Calculations on gaseous ZnMe (name: methylzinc) with ωB97M-V without VV10//ωB97X-D3(BJ) yield a dipole moment of 0.13 D.
Calculations on a substitutional N impurity at the O site (N<sub>O</sub>) in sapphire (aluminium oxide) (q = +5, N relaxed into a vacancy–N_i-like complex, phonon–electron scattering omitted, n<sub>def</sub> = 1 × 10^20 cm^-3, directional avg.) with PBEsol (partly with r2SCAN force constants) + T-matrix and Boltzmann transport (remark: the same calculation in r2SCAN missed its lab check on dopants that give free carriers; the defect's scattering is probably a little low) yield a lattice thermal conductivity at 300 K (free paths limited by boundaries to 20 nm) of 8.73 W/(m K), a lattice thermal conductivity at 300 K (free paths limited by boundaries to 100 nm) of 13.0 W/(m K) and a lattice thermal conductivity at 300 K (free paths limited by boundaries to 1000 nm) of 19.1 W/(m K).